Crystal & Space group & Case & Functional & Remark & Computed E$_g$ [eV] \\
\hline
Y$_4$Zn$_3$Al & R$\bar{3}$m, #166 & (10$\bar{1}$0) surface plane, 5.8 Å film & HSE06 & - & 0.0 \\
Mg$_2$ScPd$_2$ & P$\bar{3}$m1, #164 & (10$\bar{1}$1) surface plane, 12.7 Å film & HISS & - & 0.0 \\
PdNiAu$_6$ & I4/mmm, #139 & (100) surface plane, 6.0 Å film & HSE06 & - & 0.0 \\
TiRh2Al3 & - & (110) film, about 8 Å thick (on the ordered crystal's own axes), with Co for the outermost Al & r²SCAN & doubtful & 0.0 \\
SrCuBi & R3m & (11-20) surface, 9.1 Å film & HSE06 & - & 0.5 \\
Hf$_5$RhSb$_2$ & I4/mcm, #140 & (101) surface plane, 12.2 Å film & GAM & - & 0.0 \\
La2SbTe3 & P4/nmm & (100) surface, 4.4 Å film & HSE06 & - & 0.0 \\
CsCNSe & Pnma & (010) surface, 6.3 Å film & PBEsol & - & 3.8 \\
Al$_4$Se$_3$SCl$_4$ & P3m1, #156 & - & HSE06+D3 & - & 4.7 \\
CaZrP & P4/nmm, #129 & (100) surface plane, 10.3 Å film & r²SCAN & - & 0.0 \\
Cs$_2$GeCl$_5$Br & I4mm, #107 & (100) surface plane, 3.7 Å film & HSE06 & - & 3.6 \\
Ba$_3$Mg$_2$ & P4/mmm, #123 & (101) surface plane, 4.2 Å film & HSE06 & - & 0.0 \\